DFT results

Formula	System	Functional	Remark	Result
monoclinic HfO₂(001) (aminated, bridging NH₂: 3.8 nm⁻², bridging OH: 3.8 nm⁻²)	bis(ethylcyclopentadienyl)ruthenium adsorbed, surface cell area 1.06 nm²	transition-state theory on r2SCAN+rVV10	not checked against measurements; crowded by its periodic images; the slab has a lower form	Arrhenius activation energy of molecular desorption at 250 °C 0.88 eV; log10 of the desorption prefactor of the molecularly adsorbed species in s⁻¹ at 250 °C 17.9; log10 k_des (k_des in s⁻¹) for desorption of the intact molecule at 150 °C 7.3; log10 k_des (k_des in s⁻¹) for desorption of the intact molecule at 250 °C 9.4; log10 k_des (k_des in s⁻¹) for desorption of the intact molecule at 350 °C 10.7; log10 k_des (k_des in s⁻¹) for desorption of the intact molecule at 450 °C 11.7
a-Al₂O₃ with a surface OH coverage of 7.2 per nm²	reaction O-H* + InCp → O-In* + CpH (InCp = (cyclopentadienyl)indium) at a full inhibitor layer of (dimethylamino)trimethylsilane (bound by SiMe3(NMe2) + H* → SiC3H9* + C2H7N; 2.7 per nm²), surface cell area 1.11 nm²	HSE06-D3(BJ)//r2SCAN+rVV10	not checked against measurements; one patch of a glass that a learned potential made; the slab has a lower form	ETS − E(separated reactants) 0.31 eV; activation barrier from the adsorbed state 0.96 eV; change in transition-state energy on inhibition, inhibited minus uninhibited, most favourable site on each surface 0.45 eV; ΔE, separated reactants → adsorbed products -0.77 eV; overall reaction energy, separated reactants to separated products -0.29 eV
Ru(0001) surface covered by disordered RuO₂ with 3.8 OH/nm² (Ru native-oxide model)	reaction Mo(NtBu)2(NMe2)2 → Mo(NtBu)2(NMe2)* + NMe2* (Mo(NtBu)2(NMe2)2 = bis(tert-butylimido)bis(dimethylamido)molybdenum), surface cell area 1.57 nm²	optB88-vdW//r2SCAN+rVV10	r2SCAN+rVV10 missed its lab check on barriers; its electronic state is in doubt; one patch of a glass that a learned potential made	ETS − E(separated reactants) -1.30 eV
clean platinum (111) surface	reaction Hf(NMe2)4 → Hf(NMe2)3* + NMe2* (Hf(NMe2)4 = tetrakis(dimethylamido)hafnium) at a full inhibitor layer of pyridine (bound by pyridine → C5H4N* + ½ H2; 4.2 per nm²), less one molecule per cell,, at a gas pressure of 10 Pa, in a 1.67 nm² simulation cell	transition-state theory on rev-vdW-DF2//r2SCAN+rVV10	not checked against measurements; from a constrained structure, not a true saddle; with estimated vibrations	log10 of the forward rate constant from the adsorbed state (s⁻¹) at 250 °C -15.4
rutile SnO₂(110), hydroxylated (terminal OH: 4.7 nm⁻², bridging OH: 4.7 nm⁻²)	tetrakis(dimethylamido)hafnium adsorbed on a full inhibitor layer of (dimethylamino)trimethylsilane (bound by SiMe3(NMe2) + H* → SiC3H9* + C2H7N; 2.3 per nm²), at a gas pressure of 10 Pa, in a 1.29 nm² simulation cell	transition-state theory on r2SCAN+rVV10	not checked against measurements; sensitive to the slab's thickness; with estimated vibrations	log₁₀ of the equilibrium fractional surface coverage of the undissociated molecule at 250 °C, reactions excluded -10.4
wurtzite CoO(0001) with 5.7 bridging OH per nm² (a model of cobalt's native oxide)	MoCl5 adsorbed on a full inhibitor layer of 3-hexyne (bound by hexyne + H* → C6H11*; 2.8 per nm²), less one molecule per cell,, 1.40 nm² cell, gas at 10 Pa	transition-state theory on optB88-vdW//r2SCAN+rVV10	not checked against measurements; this method nearly closes the oxide's gap; with estimated vibrations	log₁₀ of the equilibrium fractional surface coverage of the undissociated molecule at 400 °C, reactions excluded 0.0
(2×1) oxygen-covered Mo(110) surface (½ ML in threefold sites)	reaction [C4H9S]* + MoO2Cl2 → Cl* + [C4H9S]MoO2Cl at a full inhibitor layer of butanethiol (bound by BuSH → C4H9S* + ½ H2; 5.0 per nm²), surface cell area 1.82 nm²	rev-vdW-DF2//r2SCAN+rVV10	not checked against measurements; from a constrained structure, not a true saddle; the top may be a constrained point on the way into the layer	ETS − E(separated reactants) 0.94 eV
clean cobalt (0001) surface	reaction [C4H7O]* + Ru(tmm)(CO)3 → [C4H7O]Ru(tmm)(CO)2* + CO (Ru(tmm)(CO)3 = tricarbonyl(trimethylenemethane)ruthenium) at a full inhibitor layer of butanal (bound by butanal → C4H7O* + ½ H2; 6.1 per nm²), surface cell area 1.47 nm²	r2SCAN+rVV10	not checked against measurements; from a constrained structure, not a true saddle	ETS − E(separated reactants) 6.31 eV; activation barrier from the adsorbed state 6.68 eV